- ZnCd$_{2}$PbSe$_{4}$ in Cm, (0 1 0) slab, d$_{slab}$ = 6.4 Å: GGA-PBEsol IP 5.28 eV
- NiMgO$_{3}$ in Pnma, (0 0 1) slab, d$_{slab}$ = 9.7 Å: GGA-PBEsol surface energy γ 1.46 J/m^2
- PtAs in P-3m1, Cu substituting for Pt, 1 in 18: HSE12s near-Fermi-level density of states (DOS, window half-width ≈ 0.4 eV) 0.324 states/eV per atom
- ordered Hg$_{0.375}$Zn$_{0.625}$S$_{0.125}$Se$_{0.875}$ in Pm, Ga replacing Hg (next to 4 Se), substituted fraction x = 1/6: HSE calculated largest spacing between adjacent energy levels near the Fermi level 1.209 eV, calculated gap between the highest occupied and lowest unoccupied levels 0.000 eV
- Sc4GeS3 in I4/mmm, (100) surface, 10.5 Å film: HSE (remark: doubtful) E$_{vac}$ − E$_{F}$ 3.03 eV
- CoFe$_{3}$Si$_{4}$ in R3, neutral Si antisite on the Co site, 32-atom host supercell: AM05 near-Fermi-level density of states (DOS, window half-width ≈ 0.4 eV) 0.663 states/eV per atom, degree of spin polarisation around E$_{F}$ -11.10 %, total magnetic moment per cell 3.784 Bohr magnetons, highest spin moment of any atom 0.459 Bohr magnetons
- delta-Al$_{3}$Pd$_{2}$, Ga replacing Pd, substituted fraction x = 1/12: r²SCAN mean dopant-site bond length (CN = 11) 2.746 Å, relative change in mean atomic volume 0.814 %
- O'3-NaNiO2 in C2/m, (100) surface, 7.5 Å film: r²SCAN average nearest-neighbor distance 1.970 Å, film thickness measured between the outermost atomic centers 6.910 Å, shortest interatomic distance 1.842 Å
- HgAgSI in P2$_{1}$2$_{1}$2$_{1}$, (0 1 0) slab, d$_{slab}$ = 11.3 Å: LDA (remark: doubtful: it includes the strain energy of another functional's geometry) surface energy γ 0.19 J/m^2
- GaZnTa$_{4}$C$_{2}$ in P-6m2, (11-20) slab, d$_{slab}$ = 6.2 Å: HSE calculated band gap E$_{g}$ 0.00 eV
- Sn$_{6}$Mn$_{6}$Hf in P6/mmm, (10-11) slab, d$_{slab}$ = 4.1 Å: GGA-PBEsol average nearest-neighbor distance 2.660 Å, film thickness measured between the outermost atomic centers 3.391 Å, shortest interatomic distance 2.560 Å
- HfGe$_{4}$SiN$_{8}$ in R3m, neutral vacancy on the N sublattice (next to 4 Ge), relative to the pure elements, supercell of 28 atoms: HSE (remark: doubtful: it includes the strain energy of another functional's geometry) formation enthalpy 3.01 eV
- AlAuS$_{2}$ in C2/c, (0 0 1) slab, d$_{slab}$ = 14.6 Å: GGA-PBEsol surface energy γ 0.39 J/m^2
- B$_{2}$NP in Pmc2$_{1}$, (1 1 0) slab, d$_{slab}$ = 12.5 Å: HSE12 calculated E$_{g}$ (direct) 2.385 eV
- V$_{7}$Ti$_{6}$ in R-3m, neutral vacancy on the Ti sublattice (15-fold site), 52-atom host supercell: r²SCAN mean outward displacement of first-shell atoms from the defect site 0.083 Å, maximum host-atom displacement 0.141 Å
- VCaNaO$_{4}$ in Cmcm, W replacing vanadium, substituted fraction x = 1/4: LDA+U total magnetic moment per cell 1 Bohr magnetons, highest spin moment of any atom 0.365 Bohr magnetons
- AuCu$_{2}$Ni$_{8}$ in C2/m: EAM (force field) bulk elastic modulus 154 GPa
- Ca$_{2}$RbCl$_{5}$ in Immm, neutral Cu interstitial defect, relative to the pure elements, supercell of 32 atoms: AM05 (remark: doubtful: it includes the strain energy of another functional's geometry) formation enthalpy 3.69 eV
- InGaSe2 in Pmm2, sheet, 1 layer: r²SCAN conduction band minimum below the vacuum level 3.96 eV
- Al$_{8}$Pt$_{4}$RhIr in P2/m: SG4 near-Fermi-level density of states (DOS, window half-width ≈ 0.4 eV) 0.161 states/eV per atom, RhPt$_{2}$Al$_{4}$–IrPt$_{2}$Al$_{4}$ mixing energy (R-3m endmembers as reference) 0.318 meV/atom
- Heusler AlFe$_{2}$Mn, (1 1 0) slab, d$_{slab}$ = 4.0 Å: r²SCAN+rVV10 (remark: not the ground state) total magnetic moment per atom 1.95 Bohr magnetons per atom
- Y2ScH3I6 in Cm: HSE06+D3(BJ) bulk elastic modulus 33 GPa
- Ca$_{3}$Sr$_{2}$Ba$_{2}$ in P-1: PET-OMAD-S (machine-learned potential) bulk elastic modulus 12 GPa
- Zn$_{2}$Ca$_{2}$Sr in I4/mmm: TM calculated band gap E$_{g}$ 0.00 eV
- ZnRh$_{2}$Ba in R3m, (11-20) slab, d$_{slab}$ = 10.9 Å: GGA-PBEsol surface energy γ 1.27 J/m^2
- TiNb2Mo in Fm-3m, (110) surface, 4.5 Å film: HSE E$_{vac}$ − E$_{F}$ 4.37 eV
- Ga$_{2}$Zn$_{2}$Ca$_{2}$Sr in R-3m, (11-20) slab, d$_{slab}$ = 4.5 Å: LDA (remark: doubtful) near-Fermi-level density of states (DOS, window half-width ≈ 0.2 eV) 0.457 states/eV per atom
- Ga$_{6}$NP$_{2}$As$_{3}$ in Pm, Zn replacing Ga (site 6 of 6), substituted fraction x = 1/12: MACE-MPA-0 (machine-learned potential) substitutional energy 0.46 eV
- Ni$_{2}$Pt$_{7}$, (11-20) surface slab, thickness ≈ 7 Å, indexed as {211} in the underlying cubic cell: GGA-PBEsol lattice parameter a 6.625 Å, length of lattice vector b 8.170 Å, average nearest-neighbor distance 2.582 Å, thickness between the outermost atoms 5.979 Å
- AuPt$_{3}$ in Pm-3m, Co replacing Au, substituted fraction x = 1/8: r²SCAN substitutional energy -0.74 eV
- LiO in Pnma, (0 0 1) slab, d$_{slab}$ = 12.3 Å: r²SCAN surface energy γ 1.04 J/m^2
- NiFe$_{2}$Te$_{2}$ in Ibam, 2D form, 2 ML: BEEF-vdW E$_{vac}$ − E$_{F}$ 4.42 eV